First-principles data

formula  symmetry  system  functional  result
Zn3CuPt  C2/c  Cd dopant on a Cu site, on 1 of 6 sublattice sites  PBEsol  energy of substitution 0.5 eV
Cu5Sb  C2/m  Pb dopant on a Sb site, on 1 of 6 sublattice sites  r2SCAN  a-axis length 8.190 angstrom; unit-cell parameter b 3.769 angstrom; cell length c 5.482 angstrom; average bond length at the dopant site (12 nearest neighbors) 2.758 angstrom; lattice volume change on a per-atom basis 0.633 %